First-principles data

At the PBEsol level, PbHgSn2Se4 (Pmmm, #47) shows a B_0 of 58 GPa.
According to SevenNet-l3i5 (machine-learned potential), LaTi2Si2N (I4/mmm, #139) has an atomic volume of 17.4 Å³/atom.
According to r²SCAN, SnGeMo2O8 (Imm2, #44) (remark: not the ground state) has a heat of formation of -1.89 eV per atom.
At the PBEsol level, Pd3Se2 (R32, #155) (under an applied pressure of 2.5 GPa) shows a density of states N(E) averaged over approximately E_F ± 0.2 eV of 0.343 states/eV per atom.
At the HSE06 level, Ca6SiGeO2 (Imm2) (at 2 GPa) shows a lattice parameter a of 6.590 Å, a lattice parameter b of 9.321 Å, a unit-cell edge length c of 6.610 Å, a volumetric mass density of 3.052 g/cc, an average nearest-neighbour interatomic distance of 2.489 Å and a mean Ca-site bond distance (CN = 2) of 2.339 Å.
At the PBEsol level, LiZnP (P4/nmm, #129) shows a heat of formation of -0.47 eV per atom.
According to r²SCAN, Hg3Zn2Te5 (R3m) (remark: doubtful: so small a gap may close between the k-points) has a calculated band gap of 0.06 eV.
According to r²SCAN-L, B2 RuAl (Pm-3m) (-4.5% uniaxial strain along [111], other dimensions held) has a basal-plane ρλ of 5.529 10⁻¹⁶ Ω m², a c-axis resistivity–mean free path product of 5.495 10⁻¹⁶ Ω m², an E_strained − E_unstrained of 37.91 meV per atom and a stress along the uniaxial loading direction (positive for tension) of -21.43 GPa.